Formula & Symmetry & System & Functional & Remark & Result \\
\hline
gamma-trititanium pentoxide & C2/c & Si_O defect (site 1 of 3), sublattice concentration 1/20 & BEEF-vdW & - & average DOS within approximately ±0.4 eV of the Fermi level 0.641 states/eV per atom \\
Rb2CoNi2S4 & Fmmm & neutral H interstitial, 36-atom cell & GGA-PBEsol & - & average DOS within approximately ±0.4 eV of the Fermi level 0.342 states/eV per atom; spin polarization near the Fermi level -46.08 %; total magnetization of the cell 2.998 Bohr magnetons; highest spin moment of any atom 0.868 Bohr magnetons \\
tetragonal Cu4La2GeSb3 & P-4m2 & - & GGA-PBEsol & - & average DOS within approximately ±0.4 eV of the Fermi level 0.232 states/eV per atom \\
ZrTiMoIr & F-43m & neutral Ti-on-Ir antisite, 32-atom cell & GGA-PBEsol & - & average DOS within approximately ±0.4 eV of the Fermi level 0.692 states/eV per atom \\
cubic GaTa6Sb & Pm-3 & Sc_Ta defect, sublattice concentration 1/24 & GGA-PBEsol & - & average DOS within approximately ±0.4 eV of the Fermi level 0.964 states/eV per atom \\
La4Ag6CuNi & Fmm2 & - & r²SCAN & - & average DOS within approximately ±0.4 eV of the Fermi level 0.693 states/eV per atom \\
monoclinic In3Pd2Sr2 & C2/m & Cd_In defect (4-fold site), sublattice concentration 1/12 & HSE & - & average DOS within approximately ±0.4 eV of the Fermi level 0.423 states/eV per atom \\
Y2Pt5Si2 & P4/mmm & neutral Y vacancy (12-fold site), 36-atom cell & r²SCAN & - & average DOS within approximately ±0.4 eV of the Fermi level 0.401 states/eV per atom \\
trigonal VNbTaN3 & P3m1 & C_N defect (next to 3 Nb and 3 Ta), 8.33% C doping & GGA-PBEsol & - & average DOS within approximately ±0.4 eV of the Fermi level 0.277 states/eV per atom \\
tetragonal CaNiN (calcium nickel nitride) & P4_2/mmc & Pd_Ni defect, 12.5% Pd doping & TM & - & average DOS within approximately ±0.4 eV of the Fermi level 0.489 states/eV per atom \\
hexagonal NbZr3C2N2 & P-6m2 & - & MS0 & - & average DOS within approximately ±0.4 eV of the Fermi level 0.301 states/eV per atom \\
RhSn4 & I41/acd & - & r²SCAN & doubtful & average DOS within approximately ±0.4 eV of the Fermi level 0.352 states/eV per atom \\